DFT results

Q: What does r2SCAN meta-GGA give for Sb replacing Si at the NiSi₂(111)/α-quartz SiO₂(0001) coincidence interface (Si-terminated NiSi₂, O-terminated SiO₂) (substituting for Si 1.5 Å from the interface plane, one solute atom per 0.88 nm², matched at 7:4 surface cells, rotated by 19.1°, SiO₂ strained by 2.4% and 2.4%) (remark: not checked against measurements; an idealized interface, with no sites tried inside the SiO2; the partner has distorted)?
A: The impurity segregation energy with respect to a substitutional lattice site in bulk NiSi₂ (negative if bound) is -1.63 eV.

Task: estimate the r2SCAN meta-GGA result for Cu substituting for Ni at the Si-terminated NiSi₂(111)/Ti-terminated TiN(111) coincidence interface (solute occupying the most compressed Ni site, one per 0.88 nm², surface cells matched 7:12, rotated by 10.9°, TiN strained -2.8% and -2.8%) (remark: not checked against measurements; an idealized interface, with no sites tried inside the TiN).
Answer: impurity segregation energy with respect to a substitutional lattice site in bulk NiSi₂ (negative if bound) -0.34 eV